Within r²SCAN ΔSCF on r²SCAN+rVV10 geometries, a surface Hf atom (bonded to 6 O, and to N of the adsorbate; 3.2 Å below the adsorbate-free surface's top heavy atom) beside intact adsorbed NMe3 on OH-terminated amorphous HfO2 (6.7 OH nm⁻²) (coverage = 0.84/nm2) (remark: its lab check passed, but had no case like this; one small patch, and a learned potential made the glass; less sure for a transition metal in a compound) is found to have a Hf 4f7/2 CLS relative to the substrate component of 0.25 eV, an initial-state contribution to the Hf 4f7/2 core-level shift relative to the substrate peak of 0.20 eV and a final-state relaxation term in BE(Hf 4f7/2) − BE(substrate Hf 4f7/2) of 0.05 eV.
A Hf atom (in C5H5Hf; bonded to 5 C, and to 3 O of the surface) of the adsorbed product of the step O-H* + (O)2Hf(C5H5)(NMe2)* → (O)3Hf(C5H5)* + HNMe2 (earlier: HfCp(NMe2)3 binds at O-H and loses NMe2 as HNMe2, then the grafted group loses NMe2 as HNMe2 to another O-H) on OH-terminated amorphous SiO2 (4.1 OH nm⁻²) (coverage = 0.69/nm2) was studied in PBEsol ΔSCF on r²SCAN+rVV10 geometries (remark: not checked against measurements; one small patch, and a learned potential made the glass; the surface is metastable, as it has a lower form; the product may have lower forms; less sure for a transition metal in a compound), where its binding-energy shift of the Hf 4f7/2 photoemission line relative to the Hf site bonded to 3 N and 5 C in the gas-phase HfCp(NMe2)3 precursor equals 2.25 eV.